{"formula": "tetragonal NiCuAl2", "sg": "P4/mmm", "case": "(110) surface, 6.2 Å thick film", "xc": "DFT (r2SCAN)", "density of states within about 0.2 eV of the Fermi level [states/eV per atom]": 0.385}
{"formula": "S-phase MgCuAl2", "xc": "DFT (r2SCAN)", "density of states within about 0.2 eV of the Fermi level [states/eV per atom]": 0.266}
{"formula": "orthorhombic TiSi", "sg": "Cmmm", "case": "(010) surface, 4.2 Å thick film", "xc": "DFT (PBE)", "density of states within about 0.2 eV of the Fermi level [states/eV per atom]": 0.569}
{"formula": "trigonal AgCuAl3", "sg": "P3m1", "case": "(11-20) surface, 8.4 Å thick film", "xc": "PBE+D3(BJ)", "remark": "doubtful", "density of states within about 0.2 eV of the Fermi level [states/eV per atom]": 0.254}
{"formula": "CoCuSn2", "sg": "P-3m1", "case": "(10-10) surface, 6.9 Å film", "xc": "DFT (r2SCAN)", "density of states within about 0.2 eV of the Fermi level [states/eV per atom]": 0.579}
{"formula": "tetragonal CoCu2", "sg": "I4/mmm", "case": "(001) surface, 16.9 Å thick film", "xc": "RPBE", "density of states within about 0.2 eV of the Fermi level [states/eV per atom]": 0.853, "spin polarisation near the Fermi level [%]": -61.93, "largest spin moment on one atom [μB]": 1.698}
{"formula": "rhombohedral TiCrC2", "sg": "R-3m", "case": "(11-20) surface, 5.9 Å thick film", "xc": "DFT (PBEsol)", "remark": "doubtful", "density of states within about 0.2 eV of the Fermi level [states/eV per atom]": 0.582}
{"formula": "Ru2CoCuAl2", "sg": "Cmmm", "xc": "DFT (PBE)", "density of states within about 0.2 eV of the Fermi level [states/eV per atom]": 0.815, "spin polarisation near the Fermi level [%]": -21.56, "largest spin moment on one atom [μB]": 1.183}